Computed values

## pristine Cu(111), reaction AlMe3 → AlMe2* + Me* (AlMe3 = trimethylaluminium), surface cell area 0.88 nm²
RPBE//r2SCAN+rVV10 results
remark: not checked against measurements
reaction energy before product desorption, relative to the separated reactants: 0.39 eV

## gaseous MoCl3(OiPr)⁻, quartet, anion of: trichloro(isopropoxo)molybdenum
ωB97X-D3(BJ) results
∠(Cl–Mo–O)_max: 124 degrees

## clean NiSi(010) (Pnma setting, b the shortest axis), surface Si atom (bonded to H, 4 Ni and Si; 0.1 Å above the adsorbate-free surface's top heavy atom) beside reacted HF (split into F (on Si) and H (on Si)), areal coverage of 0.89 per square nanometer
r2SCAN ΔSCF on r2SCAN+rVV10 geometries results
remark: its lab check passed, but had no case like this; the thin slab distorts; the surface is metastable, as it has a lower form; other products may be lower
silicon 2p3/2 electron binding energy below the Fermi level after calibration against a single experimental peak: 99.09 eV
Si 2p3/2 core-level shift with respect to the substrate line: -0.47 eV
Si 2p3/2 BE shift from the substrate line (initial-state part only): -0.57 eV
final-state contribution to the Si 2p3/2 core-level shift relative to the substrate peak: 0.10 eV

## gas-phase oxidative addition Ir(MeCp) + CH3OH → IrH(CH3O)(MeCp)
ωB97M-V//ωB97X-D3(BJ) results
remark: this method missed its lab check on activation energies; strong spin-orbit coupling is left out
Δ‡H at 298 K (singlet PES, referenced to separated reactants): -61.3 kJ mol⁻¹

## gaseous CuCl(CNMe), name: chloro(methyl isocyanide)copper
ωB97X-D3(BJ) results
zero-point energy correction: 1.336 eV
lowest harmonic vibrational frequency: 54 cm⁻¹
highest normal-mode frequency (harmonic): 3182 cm⁻¹

## CoSi2 in Fm-3m, Ru-on-Si substitution
r²SCAN results
Ω_rel (supercell size: 192 sites): 3.3 Å^3
minimum interatomic distance between the defect atom and Co: 2.30 Å
Bader charge of the Ru defect atom: -0.09 e

## N(CH3)2* + NH3* -> HN(CH3)2* + NH2* on Hf/N-terminated HfN (100)
harmonic transition-state theory on RPBE//rev-vdW-DF2 results
remark: the program warned about an electronic state; a lower minimum lies just before the saddle
log10 of the forward reaction rate per site in s⁻¹ at unit coverages and 200 °C: 7.8
log10 of the forward reaction rate per site in s⁻¹ at unit coverages and 300 °C: 8.4
log10 of the forward reaction rate per site in s⁻¹ at unit coverages and 400 °C: 8.8

## wurtzite ZnO with 66.7% Mg on the cation sublattice, 0 GPa, Mg32Zn16O48 quasirandom supercell, single configuration, one polar domain
PBEsol results
remark: not checked against measurements
piezoelectric coefficient e33: 1.61 C/m²
piezoelectric coefficient e31: -0.66 C/m²
piezoelectric coefficient e15: -0.43 C/m²
effective thin-film piezoelectric coefficient e31,f: -1.66 C/m²

## InGaZnO4 in P2/m, N on O's site next to a vacancy of O, Ga and Zn ordered in rows, charge -1, C1 symmetry
HSE06 at r2SCAN's lattice results
interatomic distance d_N–Ga from the defect N, averaged over 2 adjacent Ga atoms: 1.878 Å

## amorphous In2O3 (a-In2O3), In atom (bonded to 5 O at 2.06 to 2.20 Å), non-defective cell, melt-quench realization 3
HSE06 on r2SCAN geometries results
remark: such values missed their lab check, which had only other elements; a learned potential made the glass; the sign means little, as η is near 1
¹¹⁵In quadrupolar coupling constant C_Q: 153 MHz

## pyridine adsorbed on diamond(100)-(2×1), with one H on each dimer atom, molecularly adsorbed at 0.99 per nm²
ωB97M-V//r2SCAN+rVV10 results
remark: not checked against measurements
adsorption energy (negative if bound): -0.49 eV

## isolated Ca⁰–W⁰ atom pair, lowest-lying electronic state obtained
scalar-relativistic r2SCAN results
ε_HOMO(R = 0.7 Å): -6.34 eV
ε_HOMO(R = 0.8 Å): -5.63 eV
ε_HOMO(R = 0.9 Å): -4.73 eV
ε_HOMO(R = 1 Å): -5.22 eV
ε_HOMO(R = 1.1 Å): -4.53 eV
ε_HOMO(R = 1.2 Å): -3.61 eV